Crystal & System & Functional & Remark & ⁷¹Ga quadrupolar coupling constant C_Q [MHz] \\
\hline
low-density a-InGaZnO$_{4}$ model with ρ = 5.53 g·cm⁻³ & Ga atom (bonded to 4 O; 3.60 Å from the defect) at interstitial H (charge +1; as a hydroxyl; nearest metals Zn at 2.5 Å, Zn at 2.5 Å, In at 2.8 Å, Zn at 3.4 Å and In at 3.5 Å) & LAK on r2SCAN geometries & such values missed their lab check; a learned potential made the glass & -22.2 \\